Computed values

## bare TiN(100), reaction [C2H6N]* + Ru(chd)(CO)3 → [C2H6N]Ru(chd)(CO)2* + CO (Ru(chd)(CO)3 = tricarbonyl(1,3-cyclohexadiene)ruthenium) at a full inhibitor layer of bis(dimethylamino)dimethylsilane (bound by SiMe2(NMe2)2 → SiC4H12N* + C2H6N*; 1.1 per nm²), 1.78 nm² cell
optB88-vdW//r²SCAN+rVV10 results
remark: not checked against measurements; a spectator ligand has slipped on or left its metal; from a constrained structure, not a true saddle; its electronic state is in doubt; the true top may be higher
transition-state energy relative to the separated reactants: 1.34 eV
reaction barrier from the adsorbed state: 2.16 eV

## amorphous Si3N4 with 4.3 NH2 and 4.3 NH per nm², reaction [C2H3O2]* + HfCp(NMe2)3 → NMe2* + [C2H3O2]Hf(C5H5)(NMe2)2 (HfCp(NMe2)3 = (cyclopentadienyl)tris(dimethylamido)hafnium) at a full inhibitor layer of acetic acid (bound by AcOH + NH2* → C2H3O2* + NH3; 4.3 per nm²), 1.16 nm² cell
ωB97M-V//r²SCAN+rVV10 results
remark: not checked against measurements; a higher saddle may lie on the way; its edge-sharing tetrahedra may be unusually reactive; one patch of a glass that a learned potential made; the slab has a lower form
transition-state energy relative to the separated reactants: 2.06 eV
reaction barrier from the adsorbed state: 3.06 eV

## bare Ru(0001), reaction Ru(C6H6)(chd) → Ru(chd)* + C6H6* (Ru(C6H6)(chd) = (benzene)(1,3-cyclohexadiene)ruthenium), 1.01 nm² cell
RPBE//r²SCAN+rVV10 results
remark: r2SCAN+rVV10 missed its lab check on barriers; a higher saddle may lie on the way; crowded by its periodic images; the saddle covers only part of the step
transition-state energy relative to the separated reactants: 0.72 eV

## a-SiO₂ with an OH site density of 4.1 sites/nm², reaction [C2H3O2]* + MoO2Cl2 → Cl* + [C2H3O2]MoO2Cl at a full inhibitor layer of acetic acid (bound by AcOH + OH* → C2H3O2* + H2O; 3.4 per nm²), 1.45 nm² supercell
rev-vdW-DF2//r²SCAN+rVV10 results
remark: not checked against measurements; a higher saddle may lie on the way; an unconfirmed saddle; one patch of a glass that a learned potential made; the slab has a lower form
transition-state energy relative to the separated reactants: 0.87 eV
reaction barrier from the adsorbed state: 1.48 eV

## amorphous Al2O3 with 7.2 OH per nm², reaction O-H* + MoOF4 → O-MoOF3* + HF at a full inhibitor layer of aniline (bound by aniline + OH* → C6H6N* + H2O; 4.5 per nm²), 1.11 nm² cell
rev-vdW-DF2//r²SCAN+rVV10 results
remark: not checked against measurements; from a constrained structure, not a true saddle; one patch of a glass that a learned potential made; the slab has a lower form; the true top may be higher
transition-state energy relative to the separated reactants: 1.72 eV
reaction barrier from the adsorbed state: 2.11 eV
ΔE_TS, inhibited minus uninhibited surface, each at its best site: 2.75 eV

## a-HfO₂ with an OH site density of 6.7 sites/nm², reaction [C4H9S]* + Hf(OtBu)4 → OtBu* + [C4H9S]Hf(OtBu)3 (Hf(OtBu)4 = tetrakis(tert-butoxo)hafnium) at a full inhibitor layer of butanethiol (bound by BuSH + OH* → C4H9S* + H2O; 3.3 per nm²), 1.19 nm² supercell
ωB97M-V//r²SCAN+rVV10 results
remark: not checked against measurements; from a constrained structure, not a true saddle; one patch of a glass that a learned potential made
transition-state energy relative to the separated reactants: 0.38 eV

## bare (110) face of tungsten, reaction [C2H5O]* + HfCl4 → Cl* + [C2H5O]HfCl3 at a full inhibitor layer of ethanol (bound by EtOH → C2H5O* + ½ H2; 6.7 per nm²), 1.48 nm² supercell
rev-vdW-DF2//r²SCAN+rVV10 results
remark: not checked against measurements; a higher saddle may lie on the way; a lower path may exist; an unconfirmed saddle
transition-state energy relative to the separated reactants: 1.54 eV
reaction barrier from the adsorbed state: 1.91 eV